Calculated properties

With PBEsol, we obtain for CdCrSe$_2$ [R3m, rhombohedral] an energy of formation of -0.25 eV per atom.
As measured, ThAl3 (P63/mmc) has a formation enthalpy of -26.7 kcal/mol, or -0.289 eV/atom (298 K). Calculations on ThAl$_3$ [P6$_3$/mmc, hexagonal] with MACE-MPA-0 (machine-learned potential) yield an energy of formation of -0.42 eV per atom.
With PBE, we obtain for ordered TlGaSe0.5Te0.5S [No. 28] (remark: doubtful: it includes the strain energy of another functional's geometry) an energy of formation of -0.50 eV per atom.
Calculations on CdHgSTe [P3m1, trigonal] with PBE (remark: doubtful: it includes the strain energy of another functional's geometry) yield an energy of formation of -0.30 eV per atom.
With MACE-MPA-0 (machine-learned potential), we obtain for Al$_4$PAs$_2$Sb [Pmm2, orthorhombic] an energy of formation of -0.42 eV per atom.
With PBEsol, we obtain for HfTiGe$_2$Si$_2$ [C2, monoclinic] an energy of formation of -0.55 eV per atom.
With PET-OMat-S (machine-learned potential), we obtain for TaNbC$_2$ [P4/mmm, tetragonal] an energy of formation of -0.58 eV per atom.
Calculations on GaAlSe3 [R32] with LDA yield an energy of formation of -0.63 eV per atom.
With r²SCAN, we obtain for Pt$_4$GeSi$_3$ [P2$_1$/m, monoclinic] an energy of formation of -0.64 eV per atom.
Calculations on a two-dimensional crystal of HfSSe [P3m1, trigonal] (1 layer) with r²SCAN (remark: doubtful: it includes the strain energy of another functional's geometry) yield an energy of formation of -1.68 eV per atom.
Calculations on NaLiSe2 [P3m1] with PBE yield an energy of formation of -0.83 eV per atom.
Calculations on MgCdZn$_2$S$_4$ [R3m, rhombohedral] with r²SCAN (remark: doubtful: it includes the strain energy of another functional's geometry) yield an energy of formation of -1.07 eV per atom.
Calculations on Na2ClF [P4/mmm] with PBE+D3(BJ) (remark: doubtful: it includes the strain energy of another functional's geometry) yield an energy of formation of -2.25 eV per atom.
Calculations on W2MoGe6 [C222] with PET-MAD-S 1.6 (machine-learned potential) yield an energy of formation of 0.08 eV per atom.
Calculations on Nb$_6$GaGe [Pm$\bar{3}$, cubic] with MACE-MPA-0 (machine-learned potential) yield an energy of formation of -0.26 eV per atom.
With PBEsol, we obtain for Al$_4$C [R$\bar{3}$m, rhombohedral] (remark: doubtful: it includes the strain energy of another functional's geometry) an energy of formation of 0.40 eV per atom.
With PBE, we obtain for Fe2CoNi2 [Cm] an energy of formation of -0.01 eV per atom.
With PBEsol, we obtain for CsSnIBr$_2$ perovskite [P4/mmm, tetragonal] an energy of formation of -1.27 eV per atom.
Calculations on Sc$_2$In$_2$AlN$_5$ [Imm2, orthorhombic] with PET-MAD-S 1.6 (machine-learned potential) yield an energy of formation of -1.06 eV per atom.
With r²SCAN, we obtain for Ti$_2$TaNi$_2$PdGe$_3$ [Amm2, orthorhombic] (remark: doubtful: it includes the strain energy of another functional's geometry) an energy of formation of -0.58 eV per atom.
When Al2SiO5 (Pnnm) is measured, the formation enthalpy is -2591.3 kJ/mol (andalusite, 298 K). With SevenNet-0 (machine-learned potential), we obtain for Al$_2$SiO$_5$ [Pnnm, orthorhombic] an energy of formation of -2.97 eV per atom.
Calculations on HgZrS3 [R-3c] with SCAN yield an energy of formation of -1.05 eV per atom.
With PET-MAD-S 1.6 (machine-learned potential), we obtain for Zn2SeTe [P3m1] an energy of formation of -0.70 eV per atom.
Calculations on SnGeTe$_2$ [R3m, rhombohedral] with PBE (remark: doubtful: it includes the strain energy of another functional's geometry) yield an energy of formation of -0.19 eV per atom.
With AM05, we obtain for Al$_2$PAs [R3m, rhombohedral] (remark: doubtful: it includes the strain energy of another functional's geometry) an energy of formation of -0.46 eV per atom.
With PBE+D3(BJ), we obtain for SnGeSe$_4$ [P2/m, monoclinic] an energy of formation of -0.25 eV per atom.
With LDA, we obtain for BaNCSCl [P2$_1$/m, monoclinic] an energy of formation of -1.34 eV per atom.
Calculations on CsCNO [Pnma, orthorhombic] with PBE (remark: doubtful: it includes the strain energy of another functional's geometry) yield an energy of formation of -1.03 eV per atom.
With PBEsol, we obtain for ZrSn2GeO8 [Pm] an energy of formation of -2.17 eV per atom.
Calculations on Nb$_2$Se$_3$Te [P3m1, trigonal] with rev-vdW-DF2 (remark: doubtful: it includes the strain energy of another functional's geometry) yield an energy of formation of -0.73 eV per atom.
Calculations on HgB2CSi [Pmn21] with PBEsol yield an energy of formation of 0.43 eV per atom.
Calculations on CaAgNiP$_2$ [I$\bar{4}$m2, tetragonal] with PBEsol yield an energy of formation of -0.59 eV per atom.